Calculated properties

[DFT-PBEsol] MgTa3Fe8 (R3m): density of states N(E) averaged over approximately EF ± 0.4 eV = 1.020 states/eV per atom, spin polarization P close to the Fermi level = -11.04 %, maximum site-projected spin moment = 1.613 μ_B
[hybrid DFT (HSE06)] Sr3Ca3SeTeS4 (C2): computed bandgap energy = 2.91 eV
[DFT (r2SCAN)] Ti₂Ag₂CoCuAl₂ (P-4m2) (remark: doubtful): E_f = -0.19 eV/atom
[DSH] PbSnO₃ (R3c): optical absorption threshold at 10 per micron = 4.718 eV, power reflection coefficient at 589 nm = 15.08 %, RI at 589 nm = 2.270, optical extinction coefficient at a wavelength of 589 nm = 0.000, RI at 193 nm = 2.825, optical extinction coefficient at a wavelength of 193 nm = 0.615
[TASK] SiSe₂ (P-3m1), ε_biax = +2.25% in the (0001) plane: electron effective mass = 0.36 mₑ
[hybrid DFT (HSE06)] Zr₂Ti₂CN₃ (R3m), +2.4% uniaxial strain parallel to [0001]: computed bandgap energy = 0.00 eV
[PET-OMat-S (machine-learned potential)] MgZnC2N4 (R-3m): atomic volume = 11.1 Å^3/atom
[PET-OMat-S (machine-learned potential)] Pd6CoAl2 (Fmmm), -2% biaxial strain in the (001) plane: strain-induced change in total energy = 8.156 meV atom⁻¹, average in-plane stress (σxx + σyy)/2 (tensile > 0) = -4.761 GPa
[vdW-DF2] HfZrMo₄O₁₆ (C2), (001)-plane biaxial strain: +1%, cell clamped out of plane (remark: doubtful): directionally averaged hole effective mass (harmonic mean) = 2.139 mₑ
[DFT-PBEsol] TiTa₃B₄ (Pmm2), +1.2% uniaxial strain parallel to [001]: atomic volume = 11.0 Å^3/atom
[rev-vdW-DF2] ZrHf₂PtS₈ (P3m1): computed minimum direct band gap = 1.209 eV
[DSH] K2GaH5 (P4/mmm): computed bandgap energy = 3.38 eV
[DFT (r2SCAN)] Ti₂CrCoPt₂Al₂ (F222) (remark: doubtful): net spin moment = 0.13 Bohr magnetons per atom
[DFT-PBEsol] SnC₂N₄ (Pn-3m): electron effective mass = 1.26 mₑ
[MACE-MPA-0 (machine-learned potential)] AgLiCdSiS₄ (I-4): min. optical phonon freq. at Γ (imag. as negative) = 45.37 cm⁻¹
[HSEsol] S (Cmcm): computed minimum direct band gap = 1.999 eV
[PBEsol+DMFT] Cu₂MnHfS₄ (I-42m), (010)-plane biaxial strain: +2%, cell clamped out of plane: computed bandgap energy = 1.78 eV
[TM] MgPt4Ni2Pd2 (Imm2) (remark: doubtful: it includes the strain energy of another functional's geometry): E_f = -0.19 eV/atom
[DFT (r2SCAN)] Sc₃As₂S (P6₃/mmc): density = 4.406 g/cc, average nearest-neighbor distance = 2.683 Å, a-axis lattice constant = 3.813 Å, lattice parameter c = 18.96 Å, avg. NN distance at the S site (6 neighbors) = 2.756 Å
[LDA (VWN)] IrAg₇ (Fm-3m), at the lattice parameters of IrPd₇: density of states N(E) averaged over approximately EF ± 0.2 eV = 0.401 states/eV per atom
[optB88-vdW] MgLaYAl (F-43m): atomic volume = 26.7 Å^3/atom
[SCAN] C₃NH₅Br, 2D form (remark: doubtful): directionally averaged hole effective mass (harmonic mean) = 4.725 mₑ
[SevenNet-l3i5 (machine-learned potential)] LaFeO₃ (Imma), ε_biax = -0.8% in the (001) plane: strain-induced change in total energy = 1.256 meV atom⁻¹, average in-plane stress (σxx + σyy)/2 (tensile > 0) = -2.006 GPa
[DFT (r2SCAN)] Ca₂TaO₃ (Immm), at p = 16 GPa: computed bandgap energy = 0.00 eV